First-principles data

Al2In2BN2As3 (space group #6) by r²SCAN (remark: doubtful: it includes the strain energy of another functional's geometry) → energy relative to the composition-weighted average of In4BN2As3 and Al4BN2As3 in their R3m forms 3.337 meV per atom